Calculated properties

Q: What does DFT (PBE) give for PtCo2As2 (Ibam, No. 72)?
A: The net magnetic moment is 0.00 μB/atom.

Task: estimate the PBEsol+D3 result for Suzuki phase Li6MgF8 (+2% biaxial (110) strain at constant perpendicular cell length).
Answer: mean electron effective mass 0.71 m_e

Q: What does DFT (PBEsol) give for CsPbBr3 (Amm2) (+2.4% uniaxial strain along [010], other dimensions held)?
A: The mean distance to the nearest neighbour is 3.122 Å, the shortest distance from Br to its first shell of neighbours is 2.959 Å and the longest distance from Br to its first shell of neighbours is 3.025 Å.

Q: What does MACE-MPA-0 (machine-learned potential) give for KLi2PS4 (I-42m, No. 121)?
A: The volume is 21.9 Å³/atom.

Q: What does DFT (PBE) give for NiCu2 (I4/mmm, No. 139) (remark: doubtful)?
A: The density of states within about 0.2 eV of the Fermi level is 0.664 states/eV per atom.

Task: estimate the vdW-DF-cx result for Ga2B2N3P (Pmm2, No. 25) (at 2 gigapascals).
Answer: density of states within about 0.2 eV of the Fermi level 0.186 states/eV per atom

Task: estimate the revPBE result for Sn3GeO8 (Cmmm).
Answer: mean electron effective mass 0.17 m_e

Task: estimate the DFT (LDA) result for LaZrBr2 (R3m, No. 160) ((0001) in-plane biaxial strain of -1%) (remark: doubtful: the average over energy may be far from the value at the Fermi level itself, and can even change the other way).
Answer: density of states within about 0.2 eV of the Fermi level 1.087 states/eV per atom